First-principles data

Q: What does vdW-DF2 give for Zn₃Ni₂Sr (Cmcm, no. 63)?
A: The N(E) within ~0.4 eV of EF is 0.516 states/eV per atom.

Q: What does HSE06 give for a neutral nitrogen self-interstitial (Nᵢ) in VTaN (P3m1, no. 156) (27-atom cell)?
A: The N(E) within ~0.4 eV of EF is 0.419 states/eV per atom.

Task: estimate the SG4 result for Nb4BC (Fdd2).
Answer: N(E) within ~0.4 eV of EF 0.646 states/eV per atom

Q: What does HSE06 give for neutral antisite arsenic on the phosphorus sublattice (AsP) in Nb₃As₂P (Imm2, no. 44) (36-atom cell)?
A: The N(E) within ~0.4 eV of EF is 0.173 states/eV per atom.

Task: estimate the PBEsol result for a neutral magnesium-site vacancy (VMg) (site 3 of 3) in Sc₄Mg₅Ca (P4/mmm, no. 123) (40-atom cell).
Answer: N(E) within ~0.4 eV of EF 1.139 states/eV per atom

Task: estimate the GAM result for Se substituting for Te (7-fold site) in CuAu2Te4 (C2/m) (1 in 16).
Answer: N(E) within ~0.4 eV of EF 0.493 states/eV per atom

Task: estimate the HSE06 result for a neutral palladium-site vacancy (VPd) (14-fold site) in Cu₄Pd₈Y (C2/m, no. 12) (26-atom cell).
Answer: N(E) within ~0.4 eV of EF 0.334 states/eV per atom

Task: estimate the LDA result for NiNb₂Si₂ (Immm, no. 71).
Answer: N(E) within ~0.4 eV of EF 0.345 states/eV per atom

Task: estimate the PBEsol result for a lead-for-hafnium substitution (PbHf) (next to 2 C and 4 N) in Hf₃CN₂ (P4/mmm, no. 123) (1 in 24).
Answer: N(E) within ~0.4 eV of EF 0.255 states/eV per atom

Task: estimate the MS-PBEl result for Pd₂TeSe₂S (P2₁, no. 4).
Answer: N(E) within ~0.4 eV of EF 0.345 states/eV per atom

Q: What does PBEsol give for Bi₈In₇Hf (C2, no. 5) (close pair)?
A: The N(E) within ~0.4 eV of EF is 0.504 states/eV per atom.

Q: What does r²SCAN+SOC give for neutral antisite zirconium on the silver sublattice (ZrAg) (12-fold site) in InAg₂Zr (P4mm, no. 99) (32-atom cell)?
A: The N(E) within ~0.4 eV of EF is 0.592 states/eV per atom.